DFT results

[r2SCAN meta-GGA] a-InGaZnO4 at a low density of 5.53 g/cm³, O atom (bonded to 1 In, 1 Ga and 2 Zn; 2.72 Å from the defect) at an O vacancy (charge +2; the missing O was bonded to 1 Ga and 3 Zn; nearest metals Ga at 2.3 Å, Zn at 2.6 Å, Zn at 3.1 Å, Zn at 3.5 Å and Ga at 3.6 Å) (remark: not checked against measurements; a learned potential made the glass; without the cell's charged background, about 0.2 eV higher per unit of positive charge; with the core hole its sign may differ): initial-state O 1s binding-energy shift (relative to its element's mean in the defect-free film) = 0.52 eV, initial-state O 1s binding-energy shift (relative to the same atom without the defect) = 0.51 eV